Formula, Symmetry, Case, Method, Remark, Result
rhombohedral Mg₂AuCu₃, R3̄m, +1.5% biaxial strain in the (0001) plane, EAM (force field), -, E_strained − E_unstrained 2.721 meV/atom; average of the two in-plane principal stresses (tension taken as positive) 1.741 GPa
rocksalt silver chloride, -, "+3% uniaxial strain along [001], other dimensions held", GFN1-xTB (tight binding), -, E_strained − E_unstrained 5.681 meV/atom; uniaxial stress (tension positive) 2.608 GPa
TaNO, C2/m, +1.6% uniaxial strain along [001], DFT-PBEsol, -, E_strained − E_unstrained 2.943 meV/atom; uniaxial stress (tension positive) 4.556 GPa
monoclinic Ti₂Ni₂GeSi, P2₁/m, +1% biaxial strain in the (010) plane, PET-OMat-S (machine-learned potential), -, E_strained − E_unstrained 1.779 meV/atom; average of the two in-plane principal stresses (tension taken as positive) 2.109 GPa
orthorhombic BaSrRu₂O₆, Amm2, +0.5% uniaxial strain along [001], MACE-MPA-0 (machine-learned potential), -, E_strained − E_unstrained 0.144 meV/atom; uniaxial stress (tension positive) 0.693 GPa
orthorhombic Zr₃TiO₈, C222, -2.25% biaxial strain in the (100) plane, r²SCANh, doubtful: it includes the strain energy of another functional's geometry, E_strained − E_unstrained 9.736 meV/atom
rhombohedral GeSi₄, R3m, -1.5% uniaxial strain along [11-20], CHGNet 0.3.0 (machine-learned potential), -, E_strained − E_unstrained 1.056 meV/atom; uniaxial stress (tension positive) -1.159 GPa
orthorhombic Ti₂NbMo₃, Cmmm, -1.2% biaxial strain in the (001) plane, MACE-MPA-0 (machine-learned potential), -, E_strained − E_unstrained 4.197 meV/atom; average of the two in-plane principal stresses (tension taken as positive) -3.474 GPa
trigonal Cd₂ZnSe₃, P3m1, -0.75% biaxial strain in the (11-20) plane, Stillinger-Weber (force field), -, E_strained − E_unstrained 1.006 meV/atom; average of the two in-plane principal stresses (tension taken as positive) -0.842 GPa
BaSrZr2O6, P4/mmm, +1.5% biaxial strain in the (001) plane, rigid-ion Morse (force field), -, E_strained − E_unstrained 8.288 meV/atom; average of the two in-plane principal stresses (tension taken as positive) 5.856 GPa
zincblende zinc selenide, F4̄3m, -1.5% biaxial strain in the (110) plane, DFT-PBE, -, E_strained − E_unstrained 3.749 meV/atom; average of the two in-plane principal stresses (tension taken as positive) -1.696 GPa
rocksalt scandium nitride, Fm3̄m, +1.5% biaxial strain in the (001) plane, SevenNet-0 (machine-learned potential), -, E_strained − E_unstrained 4.726 meV/atom; average of the two in-plane principal stresses (tension taken as positive) 4.424 GPa
monoclinic Ge₇Si₉, Pm, +2.4% biaxial strain in the (010) plane, PET-OMat-S (machine-learned potential), -, E_strained − E_unstrained 12.95 meV/atom; average of the two in-plane principal stresses (tension taken as positive) 3.844 GPa
trigonal SnSi₃, P3m1, -0.8% uniaxial strain along [11-20], MS2, doubtful: it includes the strain energy of another functional's geometry, E_strained − E_unstrained 1.567 meV/atom
tetragonal ZrO₂ (zirconium dioxide), P4₂/nmc, +2% uniaxial strain along [110], MACE-MPA-0 (machine-learned potential), -, E_strained − E_unstrained 5.555 meV/atom; uniaxial stress (tension positive) 7.552 GPa
orthorhombic Cd₂ZnS₂Se, Imm2, +2% uniaxial strain along [100], Stillinger-Weber (force field), -, E_strained − E_unstrained 3.001 meV/atom; uniaxial stress (tension positive) 1.988 GPa
CrS2, Fd-3m, +1.5% biaxial strain in the (001) plane, PET-OMat-S (machine-learned potential), -, E_strained − E_unstrained 1.429 meV/atom; average of the two in-plane principal stresses (tension taken as positive) 0.658 GPa
tetragonal In₂AsSb, P4̄m2, "+3% biaxial strain in the (001) plane, other dimensions held", PET-OMAD-S (machine-learned potential), -, E_strained − E_unstrained 17.05 meV/atom; average of the two in-plane principal stresses (tension taken as positive) 2.679 GPa
delta-MoN, P63mc, -2% biaxial strain in the (0001) plane, PET-OMat-S (machine-learned potential), -, E_strained − E_unstrained 12.80 meV/atom; average of the two in-plane principal stresses (tension taken as positive) -10.32 GPa
alpha-quartz silica, P3₂21, +2.4% biaxial strain in the (0001) plane, DFT-PBEsol, -, E_strained − E_unstrained 2.496 meV/atom; average of the two in-plane principal stresses (tension taken as positive) 1.641 GPa
monoclinic In₅AlP₆, Pm, -1% biaxial strain in the (001) plane, PET-MAD-S 1.6+D3(BJ) (machine-learned potential), -, E_strained − E_unstrained 2.225 meV/atom; average of the two in-plane principal stresses (tension taken as positive) -1.482 GPa
rhombohedral Ti₄VCN₄, R3m, -1% uniaxial strain along [0001], GFN1-xTB (tight binding), -, E_strained − E_unstrained 0.601 meV/atom; uniaxial stress (tension positive) -2.863 GPa
cubic Ba₂ZrTiO₆, Fm3̄m, -1.2% uniaxial strain along [001], rigid-ion Morse (force field), -, E_strained − E_unstrained 1.203 meV/atom; uniaxial stress (tension positive) -2.389 GPa
monoclinic Ge₃C, P2/m, +2.4% biaxial strain in the (001) plane, SevenNet-l3i5 (machine-learned potential), -, E_strained − E_unstrained 1.422 meV/atom; average of the two in-plane principal stresses (tension taken as positive) 0.608 GPa
tetragonal YSi₂NbO₈, I4̄, -2.4% biaxial strain in the (001) plane, DFT-PBE, -, E_strained − E_unstrained 16.67 meV/atom; average of the two in-plane principal stresses (tension taken as positive) -10.93 GPa
willemite-II silicon nitride, I4̄3d, +3% uniaxial strain along [001], MACE-MPA-0 (machine-learned potential), -, E_strained − E_unstrained 6.794 meV/atom; uniaxial stress (tension positive) 7.589 GPa
trigonal LaYO₃ (lanthanum yttrium oxide), P3m1, -1.5% biaxial strain in the (10-10) plane, DFT-PBEsol, -, E_strained − E_unstrained 2.402 meV/atom; average of the two in-plane principal stresses (tension taken as positive) -1.691 GPa
tetragonal BaFe₂PAs, I4mm, +1.2% uniaxial strain along [110], PET-OMat-S (machine-learned potential), -, E_strained − E_unstrained 1.197 meV/atom; uniaxial stress (tension positive) 1.609 GPa
monoclinic SnWO₅, Pm, +1% biaxial strain in the (001) plane, PET-OMat-S (machine-learned potential), -, E_strained − E_unstrained 2.547 meV/atom; average of the two in-plane principal stresses (tension taken as positive) 2.849 GPa
trigonal SnGe₂Si₅, P3m1, +0.8% biaxial strain in the (0001) plane, PET-OMat-S (machine-learned potential), -, E_strained − E_unstrained 1.449 meV/atom; average of the two in-plane principal stresses (tension taken as positive) 1.234 GPa
trigonal HgZnSSe, P3m1, -3.6% biaxial strain in the (10-10) plane, DFT-PBEsol, -, E_strained − E_unstrained 18.14 meV/atom; average of the two in-plane principal stresses (tension taken as positive) -3.331 GPa
orthorhombic CsO₃Cl, Pmn2₁, +3% biaxial strain in the (100) plane, DFT (LDA), -, E_strained − E_unstrained 4.593 meV/atom; average of the two in-plane principal stresses (tension taken as positive) 1.316 GPa